Computed values

Q: What does HSE06+D3 give for TiSnS<sub>3</sub>Se in Pm?
A: The mean atomic volume is 22.4 Å^3/atom.

Q: What does TM give for Ni<sub>2</sub>AsPO<sub>8</sub> in Imm2?
A: The magnetization M is 0.17 μ_B/atom.

Q: What does r2SCAN give for a neutral V-on-Ta antisite in TaVSi in P-62m (27-atom cell) (remark: doubtful)?
A: The mean outward NN displacement Δr around the defect is -0.021 Å and the largest atomic shift in the host crystal is 0.046 Å.

Q: What does PBEsol give for RuIr(001) in Pmma (film 14.1 angstroms in thickness)?
A: The density of states within about 0.2 eV of the Fermi energy is 1.029 states/eV per atom.

Q: What does LDA give for a neutral V<sub>Ni</sub> center in NiIn<sub>5</sub> in I4/mcm (In-rich limit, 24-atom supercell) (remark: doubtful: it includes the strain energy of another functional's geometry)?
A: The ΔE<sub>f</sub> is 0.38 eV.

Q: What does WC give for a (001)-cut slab of MgLa<sub>3</sub>Al (~11 Å thick ({110} of the parent tetragonal lattice))?
A: The work function Φ is 2.65 eV.

Task: estimate the HSE06 result for a F<sub>O</sub> center (site 3 of 5) in ZnMoO<sub>4</sub> in C2/m (site fraction 1/16).
Answer: theoretical largest eigenvalue gap in the neighborhood of the Fermi level 2.827 eV, theoretical occupied-unoccupied gap 1.922 eV, total magnetization of the cell 1 μB and maximum local spin moment 0.464 μB
Measurements on undoped ZnMoO4 (wolframite, P2/c) find a band gap of 3.22 eV.

Task: estimate the HSE06 result for a neutral Se vacancy (site 3 of 3) in La8Ge3Se5 in R-3m (32-atom cell, from the pure elements) (remark: doubtful: it includes the strain energy of another functional's geometry).
Answer: ΔE<sub>f</sub> 4.90 eV

Task: estimate the N12 result for MgTi<sub>2</sub>Ir<sub>2</sub>Co<sub>2</sub>Al in P-4m2.
Answer: density of states within about 0.4 eV of the Fermi energy 0.461 states/eV per atom, spin polarization near the Fermi level 42.87 % and maximum local spin moment 0.591 μB

Q: What does HSE06 give for Nb<sub>2</sub>CuZn<sub>3</sub>(10-10) in P6<sub>3</sub>/mmc (film 8.7 angstroms in thickness) (remark: doubtful: it includes the strain energy of another functional's geometry)?
A: The E<sub>surf</sub> is 1.84 J m⁻².

Task: estimate the SOGGA result for Y<sub>6</sub>AuSe<sub>5</sub>(010) in C2/m (film 12.1 angstroms in thickness) (remark: doubtful: it includes the strain energy of another functional's geometry).
Answer: E<sub>surf</sub> 1.09 J m⁻²

Task: estimate the optPBE-vdW result for Sc<sub>2</sub>PAs in R-3m.
Answer: density of states within about 0.4 eV of the Fermi energy 0.147 states/eV per atom

Q: What does HISS give for FeAlGe(001) in P4/nmm (film 21.9 angstroms in thickness)?
A: The work function Φ is 3.90 eV.

Task: estimate the PET-OMAD-S (machine-learned potential) result for a neutral V<sub>Ir</sub> center (site 1 of 2) in Ti<sub>4</sub>MoIr<sub>3</sub> in I4/mmm (32-atom cell, chemical potentials of the pure elements).
Answer: ΔE<sub>f</sub> 3.46 eV

Q: What does vdW-DF2 give for a neutral V<sub>Fe</sub> center in HfFe<sub>2</sub>B<sub>2</sub> in I4/mmm (40-atom simulation cell)?
A: The density of states within about 0.4 eV of the Fermi energy is 0.624 states/eV per atom, the spin polarization near the Fermi level is -9.92 %, the total magnetization of the cell is 3.247 μB and the maximum local spin moment is 1.606 μB.

Q: What does LDA give for Co<sub>3</sub>Zn(110) in P4/mmm (film 7.1 angstroms in thickness)?
A: The work function Φ is 4.94 eV.

Q: What does HSE06+D3(BJ) give for Sb substituting for S (site 2 of 2) in Hf2TaS4Se2 in P-3m1 (1 in 16) (remark: doubtful: it includes the strain energy of another functional's geometry)?
A: The substitution energy is 3.46 eV.

Task: estimate the r2SCAN+rVV10 result for Co<sub>4</sub>Pt<sub>5</sub>Cu(110) in P4/mmm (film 7.6 angstroms in thickness).
Answer: magnetization M 1.02 μ_B/atom

Task: estimate the r2SCAN result for CaIr<sub>2</sub>Ge<sub>2</sub> in I4/mmm.
Answer: a 4.160 Å and unit cell dimension c 10.36 Å

Task: estimate the PBEsol result for Rh<sub>3</sub>Ni(110) in Pmmm (film 8.6 angstroms in thickness).
Answer: density of states within about 0.2 eV of the Fermi energy 1.824 states/eV per atom

Q: What does SevenNet-l3i5 (machine-learned potential) give for Ta<sub>4</sub>MnSi(101) in P4/mcc (film 5.8 angstroms in thickness)?
A: The E<sub>surf</sub> is 2.11 J m⁻².

Task: estimate the r2SCAN result for SrRhGe<sub>3</sub>(100) in I4mm (film 6.6 angstroms in thickness).
Answer: E<sub>surf</sub> 0.90 J m⁻²

Task: estimate the r2SCAN result for a neutral V<sub>Ba</sub> center in BaCuBiAs in P4/nmm (32-atom cell, chemical potentials of the pure elements).
Answer: ΔE<sub>f</sub> 4.05 eV

Q: What does PBEsol+DMFT give for NiPtO<sub>4</sub> in P2/m?
A: The theoretical energy band gap is 0.00 eV.